Calculations on ordered Mg<sub>0.25</sub>Zn<sub>0.75</sub>O (R3m) (-3% uniaxial strain along [1-100]) with DFT (PBEsol) yield a strain energy of 3.767 meV atom⁻¹ and a uniaxial tensile stress (negative in compression) of -3.089 GPa.